Simulation summary

r2SCAN+rVV10 run on M-phase (P21/c) HfO2 (001) film with 2 layers of metal ions and vacuum on both sides, adsorbate-free (remark: not checked against measurements; it may have no barrier to the lower form; only metastable) finished: surface stress component parallel to the 5.09 Å lattice vector (positive = tensile) = 2.33 N/m, surface stress ⊥ 5.09 Å cell edge (+ tensile, − compressive) = 1.54 N/m, absolute shear surface stress along the 5.09 Å lattice vector = 1.50 N/m